PdGe (#129); HSE06 (remark: doubtful: it includes the strain energy of another functional's geometry); E$_f$ -0.51 eV/atom
B$_3$N$_2$As (#119), uniaxial strain ∥ [110]: +2.25%; DD-r2SCANH; computed lowest direct band-gap energy E$_{dir}$ 2.083 eV
In$_5$As$_2$Sb$_3$ (#44); PBEsol; average volume per atom 31.9 Å3/atom
CaHfPt2Sn (I-4m2); r2SCAN; E$_f$ -0.92 eV/atom
Ba$_2$CaH$_6$ (#225); PBEsol; static dielectric constant κ 51.4
TiRh$_2$Zn (#225); HSEsol+SOC; average volume per atom 13.4 Å3/atom
PtNiSi$_2$ (#26); r2SCAN-L; electronic density of states near the Fermi level (within about 0.2 eV) 0.249 states/eV per atom
SrAg2S2 (I41/amd); PBEsol; elastic constant C$_{13}$ 32.16 GPa; elastic constant C$_{33}$ 125.2 GPa; elastic constant C$_{44}$ 11.82 GPa; Hill-averaged Poisson ratio 0.327; polycrystalline longitudinal elastic wave velocity v$_l$ 3.557 km s⁻¹; shear sound speed (polycrystalline) 1.804 km s⁻¹